Sr2HfRuO6 [P4/mmm] by r2SCAN meta-GGA → heat of formation -2.79 eV per atom
lanthanum scandate [P3m1] by MACE-MPA-0+D3(BJ) (machine-learned potential) → heat of formation -3.58 eV per atom
MnFeCoNi [P2/m] by DFT (PBE) → heat of formation 0.10 eV per atom
Mg10Al3Tl [Cm] by DFT (PBEsol) (remark: doubtful: it includes the strain energy of another functional's geometry) → heat of formation -0.01 eV per atom
Mo5MnRu10B4 [P4/m] by DFT (PBE) → heat of formation -0.15 eV per atom
TaHfTe4 [P2/m] by SevenNet-0 (machine-learned potential) (remark: doubtful: it includes the strain energy of another functional's geometry) → heat of formation -0.58 eV per atom
GePb2C2 [R3m] by r2SCAN+rVV10 (remark: doubtful: it includes the strain energy of another functional's geometry) → heat of formation 1.00 eV per atom
ScInAlN3 [P3m1] by MS2 (remark: doubtful: it includes the strain energy of another functional's geometry) → heat of formation -0.95 eV per atom
FeSnS3 [R3m] by rev-vdW-DF2 (remark: not the ground state) → heat of formation -0.41 eV per atom
Sn4ZrGe3 [P3m1] by DFT (PBE) → heat of formation 0.20 eV per atom
CoCu4 [P-1] by DFT (PBE) (remark: doubtful: it includes the strain energy of another functional's geometry) → heat of formation 0.15 eV per atom
GaAlAsSb [Pmm2] by DFT (PBE) → heat of formation -0.27 eV per atom
La2TiScO6 [P4/mmm] by SevenNet-0 (machine-learned potential) → heat of formation -3.30 eV per atom
NaCaBO3 [C2/c] by SevenNet-l3i5+D3(BJ) (machine-learned potential) → heat of formation -2.61 eV per atom
TaNb4C5 [R-3m] by r2SCAN meta-GGA (remark: doubtful: it includes the strain energy of another functional's geometry) → heat of formation -0.71 eV per atom
Rb2TaNbO6 [Fm-3m] by DFT (PBE) → heat of formation -2.51 eV per atom